PaPt2Al (P63/mmc) was studied in r2SCAN, for the best-conducting or the mean polarisation (remark: above a zero of ε1 at 0.97 eV that is too damped to count), where its ħω_p of the lowest plasmon (most conductive polarisation or polarisation average) equals 16.46 eV.